monoclinic Sr2EuI6 (space group C2/m) by r2SCAN+rVV10 → m*_e (∥ layers) 0.56 m0, density-of-states mass of conduction electrons 0.58 m0, N_C (300 K) 1.1e+19 per cm³, energy offset of the next same-spin conduction band 0.39 eV, energy separation to the opposite-spin conduction band minimum 0.26 eV, hole effective mass 41 m0
monoclinic InSb2S4F (space group C2/m) by r2SCAN+rVV10 → m*_e (∥ layers) 0.49 m0, density-of-states mass of conduction electrons 0.60 m0, N_C (300 K) 1.2e+19 per cm³, splitting between the lowest and second-lowest conduction bands 0.29 eV, hole effective mass 1.5 m0, in-plane hole mass 1.2 m0
monoclinic PbAmI4 (space group C2/m) by r2SCAN+rVV10 → m*_e (∥ layers) 0.40 m0, density-of-states mass of conduction electrons 0.71 m0, N_C (300 K) 1.5e+19 per cm³, energy offset of the next same-spin conduction band 0.04 eV, hole effective mass 2.9 m0, in-plane hole mass 2.0 m0
GdIBr (space group Pm) by r2SCAN+rVV10 → m*_e (∥ layers) 0.82 m0, density-of-states mass of conduction electrons 3.7 m0, N_C (300 K) 1.8e+20 per cm³, energy offset of the next same-spin conduction band 0.06 eV, hole effective mass 5.7 m0, in-plane hole mass 4.9 m0